compound; space group; method; result
V4InC2As; P-6m2; r2SCAN; volume 12.6 Å³ per atom
V5Ru6Rh; Immm; r2SCAN; "imaginary part of the interband dielectric function at 0.5 eV 89; imaginary part of the interband dielectric function at 0.75 eV 62; imaginary part of the interband dielectric function at 1 eV 53; imaginary part of the interband dielectric function at 1.25 eV 48; imaginary part of the interband dielectric function at 1.5 eV 49; imaginary part of the interband dielectric function at 2 eV 50"
Sc3Zr2TiN6; C2/m; r2SCAN; "reflectance trough wavelength 520 nm; R_min at the reflectivity dip 6 %"
Ba2CeTcO6; Fm-3m; r2SCAN; "formation energy relative to the convex hull 0.0 meV/atom; cohesive energy of the solid 6.07 eV atom⁻¹; theoretical density 6.65 g/cm3"